Calculated properties

| compound | case | method | remark | result |
|---|---|---|---|---|
| H<sub>3</sub>O⁺-assisted hydrolysis of GaCl<sub>2</sub>(H<sub>2</sub>O)–NHGa(OH)<sub>2</sub>(H<sub>2</sub>O) (a cluster mimicking GaN) at the Ga–N bond in water | with 3 extra water molecules treated explicitly, 1 mol L⁻¹ etchant, via hydrolysis | r²SCAN-D4/SMD//B3LYP-D4 | this method missed its lab check; the change with temperature is unreliable; the metal has fewer neighbors than in many solids, so may react far more easily than its film; the metal may hold too few waters; ωB97M-V's barriers on metals are below measured ones; forms with a further bridge, which can be much lower, were left out | log10 of the Eyring rate per bond in s⁻¹ (80 °C, 1 mol/L of etchant) 2.4; log10 of the Eyring rate per bond in s⁻¹ (160 °C, 1 mol/L of etchant) 2.8 |
| neutral Sn–O bond hydrolysis in Sn(OH)<sub>3</sub>–OSn(OH)<sub>3</sub> (SnO<sub>2</sub> cluster model) in water | hydrolyzed in pure water, 4 more waters included explicitly | r²SCAN-D4/SMD//B3LYP-D4 | this method missed its lab check; the change with temperature is unreliable; the metal has fewer neighbors than in many solids, so may react far more easily than its film; the metal may hold too few waters; ωB97M-V's barriers on metals are below measured ones; forms with a further bridge, which can be much lower, were left out | log10 of the Eyring rate per bond in s⁻¹ (80 °C, in pure water) 7.1; log10 of the Eyring rate per bond in s⁻¹ (160 °C, in pure water) 8.2 |
| neutral Ti–O bond hydrolysis in Ti(OH)<sub>3</sub>–OTi(OH)<sub>3</sub> (TiO<sub>2</sub> cluster model) in water | hydrolyzed in pure water, 3 more waters included explicitly | r²SCAN-D4/SMD//B3LYP-D4 | this method missed its lab check; the change with temperature is unreliable; the metal has fewer neighbors than in many solids, so may react far more easily than its film; the metal may hold too few waters; ωB97M-V's barriers on metals are below measured ones; forms with a further bridge, which can be much lower, were left out | log10 of the Eyring rate per bond in s⁻¹ (80 °C, in pure water) 5.9 |
| HF-induced Si–H bond breaking in the SiGe model cluster SiH(GeH<sub>3</sub>)(OH)–H in water | 3 additional explicit H₂O, etchant at 1 mol L⁻¹, associative reaction path | r²SCAN-D4/SMD//B3LYP-D4 | this method missed its lab check; the change with temperature is unreliable | log10 of the Eyring rate per bond in s⁻¹ (80 °C, 1 mol/L of etchant) 4.1 |
| H<sub>2</sub>O<sub>2</sub>-induced oxidation in water of the Al–Sb linkage in an Al(OH)<sub>2</sub>(H<sub>2</sub>O)–SbH<sub>2</sub> cluster representing AlSb | 3 extra explicit H2O, [etchant] = 1 M, multistep oxidation pathway | r²SCAN-D4/SMD//B3LYP-D4 | this method missed its lab check; the change with temperature is unreliable; the metal has fewer neighbors than in many solids, so may react far more easily than its film; the metal may hold too few waters; ωB97M-V's barriers on metals are below measured ones | log10 of the Eyring rate per bond in s⁻¹ (80 °C, 1 mol/L of etchant) 9.6 |
| aqueous cleavage of the Ge-O bond of Ge(GeH3)(OH)2-OGeH3 (a cluster model of germanium's native oxide) by H2O2 (keeping its O-O bond) | 3 additional explicit H₂O, etchant at 1 mol L⁻¹, associative reaction path | LC-ωPBE-D3(BJ)/SMD//B3LYP-D4 | this method missed its lab check; the change with temperature is unreliable | log10 of the Eyring rate per bond in s⁻¹ (80 °C, 1 mol/L of etchant) -1.9 |
| H<sub>3</sub>O⁺-assisted hydrolysis of Ge(OH)<sub>3</sub>–OGe(OH)<sub>3</sub> (a cluster mimicking GeO<sub>2</sub>) at the Ge–O bond in water | no further explicit waters, etchant at 1 mol/L, associative path | PBE0-D3(BJ)/SMD//B3LYP-D4 | this method missed its lab check; the change with temperature is unreliable; with so few waters the barrier may be far off | log10 of the Eyring rate per bond in s⁻¹ (80 °C, 1 mol/L of etchant) 3.0; log10 of the Eyring rate per bond in s⁻¹ (160 °C, 1 mol/L of etchant) 4.9 |
| oxidation of SiH<sub>2</sub>(SiH<sub>3</sub>)-H at its Si-H bond by H<sub>2</sub>O<sub>2</sub> with F⁻ ions in aqueous solution (cluster model of Si) | +3 explicit H2O, [preassociated etchant] = 1 M, stepwise oxidation | PBE0-D3(BJ)/SMD//B3LYP-D4 | this method missed its lab check; the change with temperature is unreliable | log10 of the Eyring rate per bond in s⁻¹ (80 °C, 1 mol/L of preassociated etchant) -4.5 |
| H<sub>3</sub>PO<sub>4</sub>-mediated Sc–N bond scission in the ScN model cluster Sc(OH)F(H<sub>2</sub>O)-NHSc(OH)<sub>2</sub>(H<sub>2</sub>O) in water | 3 extra explicit H2O, [etchant] = 1 M, incoming ligand coordinates to the metal first | LC-ωPBE-D3(BJ)/SMD//B3LYP-D4 | this method missed its lab check; the change with temperature is unreliable; the metal has fewer neighbors than in many solids, so may react far more easily than its film; the metal may hold too few waters; ωB97M-V's barriers on metals are below measured ones; forms with a further bridge, which can be much lower, were left out | log10 of the Eyring rate per bond in s⁻¹ (80 °C, 1 mol/L of etchant) 4.8; log10 of the Eyring rate per bond in s⁻¹ (160 °C, 1 mol/L of etchant) 6.2 |
| F⁻-induced Si–O bond scission in Si(CH<sub>3</sub>)(OH)<sub>2</sub>–OSiH<sub>3</sub> (low-k SiCOH cluster model) in aqueous solution | no further explicit waters, etchant at 1 mol/L, associative path | DLPNO-CCSD(T)/CBS//B3LYP-D4 plus ωB97M-V/SMD solvation | this method missed its lab check; the change with temperature is unreliable; with so few waters the barrier may be far off | log10 of the Eyring rate per bond in s⁻¹ (80 °C, 1 mol/L of etchant) 8.1 |
| aqueous H<sub>2</sub>O<sub>2</sub> oxidation of the Si–H bond in the SiGe model cluster Si(GeH<sub>3</sub>)(SiH<sub>3</sub>)<sub>2</sub>–H | 3 extra explicit H2O, [etchant] = 1 M, multistep oxidation pathway | r²SCAN-D4/SMD//B3LYP-D4 | this method missed its lab check; the change with temperature is unreliable | log10 of the Eyring rate per bond in s⁻¹ (80 °C, 1 mol/L of etchant) -3.5 |
| the aqueous cleavage of the Ti-O bond of Ti(OH)3-OTi(OH)3 (a cluster model of TiO2) by F⁻ | 2 further explicit waters, etchant at 1 mol/L, a path on which the metal first binds the new group | r²SCAN-D4/SMD//B3LYP-D4 | this method missed its lab check; the change with temperature is unreliable; the metal has fewer neighbors than in many solids, so may react far more easily than its film; the metal may hold too few waters; ωB97M-V's barriers on metals are below measured ones; forms with a further bridge, which can be much lower, were left out | log10 of the Eyring rate per bond in s⁻¹ (80 °C, 1 mol/L of etchant) 7.3 |
| the aqueous cleavage of the Si-N bond of SiF3-NHSiH3 (a cluster model of silicon nitride) by acid hydrolysis with H3O⁺ | 4 further explicit waters, etchant at 1 mol/L, associative path | r²SCAN-D4/SMD//B3LYP-D4 | this method missed its lab check; the change with temperature is unreliable; probably too high, as the hydronium must stay beside the bond; ωB97M-V's Si-N barriers are far below those from measured etch rates | log10 of the Eyring rate per bond in s⁻¹ (80 °C, 1 mol/L of etchant) 5.9; log10 of the Eyring rate per bond in s⁻¹ (160 °C, 1 mol/L of etchant) 5.4 |
| aqueous H<sub>2</sub>O<sub>2</sub> with NH<sub>3</sub> oxidizing the Ge-Ge bond of the germanium model cluster GeH(OH)<sub>2</sub>-GeH<sub>3</sub> | +3 explicit H2O, [preassociated etchant] = 1 M, stepwise oxidation | PBE0-D3(BJ)/SMD//B3LYP-D4 | this method missed its lab check; the change with temperature is unreliable; ωB97M-V's barriers for Ge and SiGe are far above those from measured etch rates | log10 of the Eyring rate per bond in s⁻¹ (80 °C, 1 mol/L of preassociated etchant) -2.5 |
| aqueous scission of the yttrium–oxygen bond in YCl<sub>2</sub>(H<sub>2</sub>O)-OY(OH)<sub>2</sub>(H<sub>2</sub>O) (a molecular model for Y<sub>2</sub>O<sub>3</sub>) by HF in the presence of H<sub>3</sub>O⁺ | explicit solvation by 3 extra waters, 1 molar etchant in preassociated form, bond from metal to entering group formed first | LC-ωPBE-D3(BJ)/SMD//B3LYP-D4 | this method missed its lab check; the change with temperature is unreliable; the metal has fewer neighbors than in many solids, so may react far more easily than its film; the metal may hold too few waters; ωB97M-V's barriers on metals are below measured ones; forms with a further bridge, which can be much lower, were left out | log10 of the Eyring rate per bond in s⁻¹ (80 °C, 1 mol/L of preassociated etchant) 7.8 |
| Si-Si bond cleavage in SiH(SiH<sub>3</sub>)<sub>2</sub>-SiH<sub>3</sub> (a cluster model of silicon) by HF<sub>2</sub>⁻ in aqueous solution | without additional explicit water molecules, etchant 1 mol L⁻¹, direct path (no adduct) | PBE0-D3(BJ)/SMD//B3LYP-D4 | this method missed its lab check; the change with temperature is unreliable; B3LYP-D4 and ωB97M-V disagree, so the saddle may be misplaced; a lower path may exist; with so few waters the barrier may be far off | log10 of the Eyring rate per bond in s⁻¹ (80 °C, 1 mol/L of etchant) -1.7 |